First-principles data

formula & symmetry & theory & remark & ΔH$_f$ [eV per atom] \\
\hline
In3Ti2SnO6 & C2/m & HSE06 & doubtful: the cell isn't fully relaxed & -1.47 \\
FePt$_6$ & Immm, orthorhombic & PBEsol & - & -0.09 \\
Cs$_2$KRbMg$_2$Cd$_2$Sb$_4$ & Fmm2, orthorhombic & PBEsol+D3(BJ) & - & -0.51 \\
Ti4Ag7Au & I4mm & AM05 & doubtful: it includes the strain energy of another functional's geometry & -0.05 \\
PtNiS$_4$ & P2/m, monoclinic & HSE06+D3(BJ) & doubtful: it includes the strain energy of another functional's geometry & -0.42 \\
Ti$_6$TaIn$_5$ & Cmmm, orthorhombic & PBEsol & - & -0.17 \\
Mg$_2$NiS$_2$O$_2$ & Cmmm, orthorhombic & r2SCAN & - & -1.44 \\
IrRh$_4$In$_5$ & P4/mmm, tetragonal & HSE06 & doubtful: it includes the strain energy of another functional's geometry & -0.57 \\